{"compound": "the reaction SiH4* → SiH3* + H* on Si-terminated tetragonal MoSi2(112) precovered with 16.9 Si per nm²", "system": "1.24 nm² cell", "method": "r2SCAN+rVV10//rev-vdW-DF2", "remark": "the same calculation in rev-vdW-DF2 missed its lab check on clean surfaces' barriers; the layer has a lower arrangement that the search missed; the surface itself rearranges; counts from the reactant's rearranged layer; it binds differently on the clean surface", "transition-state energy relative to that on the clean surface, both referenced to the gas phase [eV]": 0.00}
{"compound": "[Hf(C3H2O4)(OH)4]2− in water", "system": "octahedral, singlet, ligand bound by 2 carboxyl O; ligand, in any protonation state: malonate", "method": "ωB97M-V/SMD//B3LYP-D4 with no outer waters", "orbital energy of the HOMO [eV]": -9.772, "LUMO eigenvalue (state may have diffuse character) [eV]": 0.855, "solvation energy ΔE_solv in implicit solvent [kJ mol⁻¹]": -797.6, "dipole moment (origin at the center of mass) [D]": 3.08}